Calculations on CuRh6Mg5(001) surface in Immm, No. 71 (13.0 Å film) with PBEsol yield a calculated VBM–CBM gap of 0.00 eV.
With SevenNet-0 (machine-learned potential), we obtain for SnInPt4Ba2 in P-3m1, No. 164 a softest optical mode frequency at q = 0 (negative if unstable) of 24.67 cm^-1.
Calculations on Cd7NaO8 in Fmmm, No. 69 (close pair) with HISS yield a N(E) within ~0.4 eV of EF of 0.469 states/eV per atom.
With r2SCAN+rVV10, we obtain for CuRbCs4Sb2(10-10) surface in R-3m, No. 166 (9.1 Å film) a CBM depth below vacuum of 1.40 eV.